SCAN+rVV10 gives the V$_{O}^{×}$ defect (site 4 of 4) in Ir1 O8 Ti2 W1 (Cmm2) (24-atom simulation cell) a near-Fermi-level density of states (DOS, window half-width ≈ 0.4 eV) of 0.127 states/eV per atom.